* monoclinic MgCd2Ge3As6 (C2): r²SCAN+SOC heat of formation -0.16 eV atom⁻¹
* hexagonal boron nitride, +2.4% shear strain between [11-20] and [0001]: GFN1-xTB (tight binding) lowest zone-center optical phonon frequency (negative if imaginary) 10.99 1/cm
* ScAlGa (I4/mmm): HSE06 near-Fermi-level density of states (DOS, window half-width ≈ 0.2 eV) 0.373 states/eV per atom
* rhombohedral PdHgF6 (R-3): r2SCAN ε(0) 7.1
* orthorhombic In3GaAl2As6 (Pmm2): r2SCAN calculated E_gap 0.87 eV
* tetragonal ordered Sn0.5Ge0.5O (P4mm): rVV10 frequency of the highest optical mode at Γ in the computed cell 513.8 1/cm
* LaPd2Al (R-3m): r2SCAN volume per atom 20.9 Å^3/atom
* rhombohedral InBiS2 (R3m): PBEsol volume per atom 25.8 Å^3/atom
* cubic Co3NiMn4 (Im-3m): r2SCAN lowest zone-center optical phonon frequency (negative if imaginary) 174.3 1/cm
* As4SiS8 (F-43m), at 1 GPa: DD-PBE0 calculated E_gap 1.46 eV
* tetragonal YCoSi (P4/nmm): PBEsol magnetic moment 0.04 Bohr magnetons per atom
* hexagonal BaRh3B2 (P6/mmm), +1% biaxial strain in the (0001) plane: HSE06 calculated E_gap 0.00 eV
* Sn3SiGe (R3m): GFN1-xTB (tight binding) polycrystalline transverse sound velocity 1.942 km s⁻¹, elastic Debye temperature θD 211.6 K
* rhombohedral Cs2AuBr (R-3m): vdW-DF2 heat of formation -1.42 eV atom⁻¹
* trigonal HfZrPtS6 (P3m1), +0.75% biaxial strain in the (0001) plane: M08-SO calculated E_gap 3.54 eV
* tetragonal TiPt5P (P4/mmm), on the lattice of ScPt5P: PBEsol phonon-induced electrical resistivity parallel to the basal plane at 300 K 60.88 μΩ·cm, ρph(300 K) along c 97.77 μΩ·cm, electron-phonon interaction constant lambda 0.423, electron mean free path (EMFP) at 300 K 3.261 nm
* Rb2HfIBr5 (I4mm), +1.5% shear strain between [110] and [001]: r2SCAN strain energy Es 0.208 meV per atom, shearing stress 0.123 GPa
* SrGaPO (P3m1): MACE-MPA-0 (machine-learned potential) B0 56 GPa
* orthorhombic La2Ru2Zn (Immm): HSE06 volume per atom 21.3 Å^3/atom
* tetragonal ordered Zn0.4Cd0.6Te (I-4m2): r²SCAN+D3(BJ) ε(0) 10.5
* tetragonal GaAl4N2P3 (I-4m2), -1.2% biaxial strain in the (001) plane: Hartree-Fock calculated lowest direct bandgap 6.326 eV
* rhombohedral ordered Cs1.5Na1.5P (R-3m): PBEsol+D3 volume per atom 35.9 Å^3/atom
* K2SrSnTe4 (I-42m): r2SCAN unit cell dimension a 8.583 angstrom, cell parameter along the c axis 8.073 angstrom, ρ 4.439 g/cm^3, nearest-neighbor distance averaged over all atoms 3.036 angstrom, smallest first-neighbour distance of potassium 3.538 angstrom, distance from K to its farthest first-shell neighbor 4.291 angstrom
* Ge2BO3Br (P321): PBEsol heat of formation -1.54 eV atom⁻¹